DFT results

Formula & Space group & Theory & Volume per atom [Å^3/atom] \\
\hline
La$_{2}$GdO$_{4}$ & P-3m1 & DFT-r2SCAN & 17 \\
ScTiSi & P4/nmm & DFT-r2SCAN & 18 \\